Computed values

According to r2SCAN, MgWPt6 (P4/mmm) has a plasma frequency of 2.72 eV, a root-mean-square Fermi velocity of 2.90 ×10⁵ m/s, a ρ0λ product of 22.4 ×10⁻¹⁶ Ω m², a lowest free-carrier plasma energy of 2.22 eV, a highest plasma frequency ωp in any direction of 2.94 eV and a product of bulk resistivity and mean free path (ρ0λ) along the optimal axis of 18.5 ×10⁻¹⁶ Ω m². At the r2SCAN level, Pt5GeSi (P4/mmm) shows a plasma frequency of 2.55 eV, a root-mean-square Fermi velocity of 5.74 ×10⁵ m/s, a ρ0λ product of 44.4 ×10⁻¹⁶ Ω m², a lowest free-carrier plasma energy of 2.48 eV, a highest plasma frequency ωp in any direction of 2.70 eV and a product of bulk resistivity and mean free path (ρ0λ) along the optimal axis of 44.3 ×10⁻¹⁶ Ω m². At the r2SCAN level, ScHf2InC (P4/mmm) shows a plasma frequency of 3.76 eV, a root-mean-square Fermi velocity of 4.81 ×10⁵ m/s, a ρ0λ product of 16.7 ×10⁻¹⁶ Ω m², a lowest free-carrier plasma energy of 3.69 eV, a highest plasma frequency ωp in any direction of 3.91 eV and a product of bulk resistivity and mean free path (ρ0λ) along the optimal axis of 15.4 ×10⁻¹⁶ Ω m². According to r2SCAN, ZrMnPt6 (P4/mmm) has a plasma frequency of 4.49 eV, a root-mean-square Fermi velocity of 4.23 ×10⁵ m/s, a ρ0λ product of 11.6 ×10⁻¹⁶ Ω m², a lowest free-carrier plasma energy of 3.85 eV, a highest plasma frequency ωp in any direction of 4.78 eV and a product of bulk resistivity and mean free path (ρ0λ) along the optimal axis of 10.5 ×10⁻¹⁶ Ω m². According to r2SCAN, Hf2Fe3Co (R-3m) has a plasma frequency of 3.92 eV, a root-mean-square Fermi velocity of 3.97 ×10⁵ m/s, a ρ0λ product of 13.2 ×10⁻¹⁶ Ω m², a lowest free-carrier plasma energy of 3.88 eV, a highest plasma frequency ωp in any direction of 4.01 eV and a product of bulk resistivity and mean free path (ρ0λ) along the optimal axis of 12.7 ×10⁻¹⁶ Ω m². At the r2SCAN level, NiRuP (F-43m) shows a plasma frequency of 6.26 eV, a root-mean-square Fermi velocity of 6.83 ×10⁵ m/s and a ρ0λ product of 8.75 ×10⁻¹⁶ Ω m². At the r²SCAN+rVV10 level, PdVSe4 (C2/m) shows a plasma frequency of 2.04 eV, a root-mean-square Fermi velocity of 2.99 ×10⁵ m/s, a ρ0λ product of 37.9 ×10⁻¹⁶ Ω m², a lowest free-carrier plasma energy of 1.38 eV, a highest plasma frequency ωp in any direction of 2.45 eV and a product of bulk resistivity and mean free path (ρ0λ) along the optimal axis of 25.3 ×10⁻¹⁶ Ω m². At the r2SCAN level, NiPt2 (Pnma) shows a plasma frequency of 5.22 eV, a root-mean-square Fermi velocity of 4.89 ×10⁵ m/s, a ρ0λ product of 10.5 ×10⁻¹⁶ Ω m², a lowest free-carrier plasma energy of 4.10 eV, a highest plasma frequency ωp in any direction of 6.77 eV and a product of bulk resistivity and mean free path (ρ0λ) along the optimal axis of 6.32 ×10⁻¹⁶ Ω m². At the r2SCAN level, SrPt3P (P4mm) shows a plasma frequency of 4.76 eV, a root-mean-square Fermi velocity of 4.98 ×10⁵ m/s, a ρ0λ product of 12.7 ×10⁻¹⁶ Ω m², a lowest free-carrier plasma energy of 4.28 eV, a highest plasma frequency ωp in any direction of 5.60 eV and a product of bulk resistivity and mean free path (ρ0λ) along the optimal axis of 10.3 ×10⁻¹⁶ Ω m². At the r2SCAN level, YAu6Zn6 (Immm) shows a plasma frequency of 4.90 eV, a root-mean-square Fermi velocity of 7.16 ×10⁵ m/s, a ρ0λ product of 16.0 ×10⁻¹⁶ Ω m², a lowest free-carrier plasma energy of 4.53 eV, a highest plasma frequency ωp in any direction of 5.47 eV and a product of bulk resistivity and mean free path (ρ0λ) along the optimal axis of 13.8 ×10⁻¹⁶ Ω m². According to r2SCAN, Co7Pd (Fm-3m) has a plasma frequency of 6.56 eV, a root-mean-square Fermi velocity of 4.91 ×10⁵ m/s, a ρ0λ product of 8.28 ×10⁻¹⁶ Ω m² and a spin polarization P of the electric current of 63 %. At the r2SCAN level, Ca2PtCu3Al4 (P-4m2) shows a plasma frequency of 5.33 eV, a root-mean-square Fermi velocity of 6.60 ×10⁵ m/s, a ρ0λ product of 12.0 ×10⁻¹⁶ Ω m², a lowest free-carrier plasma energy of 3.70 eV, a highest plasma frequency ωp in any direction of 5.98 eV and a product of bulk resistivity and mean free path (ρ0λ) along the optimal axis of 9.52 ×10⁻¹⁶ Ω m². At the r2SCAN level, V2FePt8 (C2/m) shows a plasma frequency of 3.22 eV, a root-mean-square Fermi velocity of 2.70 ×10⁵ m/s, a ρ0λ product of 14.3 ×10⁻¹⁶ Ω m², a lowest free-carrier plasma energy of 2.69 eV, a highest plasma frequency ωp in any direction of 3.59 eV and a product of bulk resistivity and mean free path (ρ0λ) along the optimal axis of 11.4 ×10⁻¹⁶ Ω m². At the r2SCAN level, La2Sc3Rh2 (C2/m) shows a plasma frequency of 2.57 eV, a root-mean-square Fermi velocity of 2.56 ×10⁵ m/s, a ρ0λ product of 20.4 ×10⁻¹⁶ Ω m², a lowest free-carrier plasma energy of 2.45 eV, a highest plasma frequency ωp in any direction of 2.70 eV and a product of bulk resistivity and mean free path (ρ0λ) along the optimal axis of 19.0 ×10⁻¹⁶ Ω m². According to r2SCAN, TaNiPdPt (I-4m2) has a plasma frequency of 4.23 eV, a root-mean-square Fermi velocity of 5.16 ×10⁵ m/s, a ρ0λ product of 14.8 ×10⁻¹⁶ Ω m², a lowest free-carrier plasma energy of 4.08 eV, a highest plasma frequency ωp in any direction of 4.52 eV and a product of bulk resistivity and mean free path (ρ0λ) along the optimal axis of 12.5 ×10⁻¹⁶ Ω m². According to r2SCAN, IrAl2 (Pnma) has a plasma frequency of 4.82 eV, a root-mean-square Fermi velocity of 7.74 ×10⁵ m/s, a ρ0λ product of 16.8 ×10⁻¹⁶ Ω m², a lowest free-carrier plasma energy of 3.36 eV, a highest plasma frequency ωp in any direction of 6.76 eV and a product of bulk resistivity and mean free path (ρ0λ) along the optimal axis of 9.10 ×10⁻¹⁶ Ω m². At the r2SCAN level, ZrCuSi (I4/mmm) shows a plasma frequency of 4.15 eV, a root-mean-square Fermi velocity of 5.75 ×10⁵ m/s, a ρ0λ product of 16.9 ×10⁻¹⁶ Ω m², a lowest free-carrier plasma energy of 3.96 eV, a highest plasma frequency ωp in any direction of 4.25 eV and a product of bulk resistivity and mean free path (ρ0λ) along the optimal axis of 16.2 ×10⁻¹⁶ Ω m². According to r2SCAN, LaTiPt2Cu (I-4m2) has a plasma frequency of 3.28 eV, a root-mean-square Fermi velocity of 3.25 ×10⁵ m/s, a ρ0λ product of 15.9 ×10⁻¹⁶ Ω m², a lowest free-carrier plasma energy of 2.55 eV, a highest plasma frequency ωp in any direction of 3.59 eV and a product of bulk resistivity and mean free path (ρ0λ) along the optimal axis of 13.5 ×10⁻¹⁶ Ω m². According to r2SCAN, Ag3AmS3 (R-3) has a plasma frequency of 1.07 eV, a root-mean-square Fermi velocity of 1.45 ×10⁵ m/s, a ρ0λ product of 68.2 ×10⁻¹⁶ Ω m², a lowest free-carrier plasma energy of 0.97 eV, a highest plasma frequency ωp in any direction of 1.23 eV and a product of bulk resistivity and mean free path (ρ0λ) along the optimal axis of 52.6 ×10⁻¹⁶ Ω m². At the r²SCAN+rVV10 level, Ca2In5Bi5 (C2/m) shows a plasma frequency of 3.03 eV, a root-mean-square Fermi velocity of 5.89 ×10⁵ m/s, a ρ0λ product of 33.8 ×10⁻¹⁶ Ω m², a lowest free-carrier plasma energy of 1.87 eV, a highest plasma frequency ωp in any direction of 3.75 eV and a product of bulk resistivity and mean free path (ρ0λ) along the optimal axis of 23.1 ×10⁻¹⁶ Ω m². According to r2SCAN, Hf2BSe (R-3m) has a plasma frequency of 4.61 eV, a root-mean-square Fermi velocity of 6.87 ×10⁵ m/s, a ρ0λ product of 15.9 ×10⁻¹⁶ Ω m², a lowest free-carrier plasma energy of 1.86 eV, a highest plasma frequency ωp in any direction of 5.49 eV and a product of bulk resistivity and mean free path (ρ0λ) along the optimal axis of 11.3 ×10⁻¹⁶ Ω m². At the r2SCAN level, VZn13 (C2/m) shows a plasma frequency of 3.09 eV, a root-mean-square Fermi velocity of 4.49 ×10⁵ m/s, a ρ0λ product of 25.4 ×10⁻¹⁶ Ω m², a lowest free-carrier plasma energy of 2.80 eV, a highest plasma frequency ωp in any direction of 3.36 eV and a product of bulk resistivity and mean free path (ρ0λ) along the optimal axis of 22.1 ×10⁻¹⁶ Ω m². At the r2SCAN level, Rh5GaSn2 (Pbam) shows a plasma frequency of 2.30 eV, a root-mean-square Fermi velocity of 2.16 ×10⁵ m/s, a ρ0λ product of 22.0 ×10⁻¹⁶ Ω m², a lowest free-carrier plasma energy of 2.04 eV, a highest plasma frequency ωp in any direction of 2.68 eV and a product of bulk resistivity and mean free path (ρ0λ) along the optimal axis of 17.2 ×10⁻¹⁶ Ω m². According to r2SCAN, Sr5Pd2In (I4/mcm) has a plasma frequency of 1.84 eV, a root-mean-square Fermi velocity of 3.90 ×10⁵ m/s, a ρ0λ product of 59.1 ×10⁻¹⁶ Ω m², a lowest free-carrier plasma energy of 1.83 eV, a highest plasma frequency ωp in any direction of 1.86 eV and a product of bulk resistivity and mean free path (ρ0λ) along the optimal axis of 56.6 ×10⁻¹⁶ Ω m².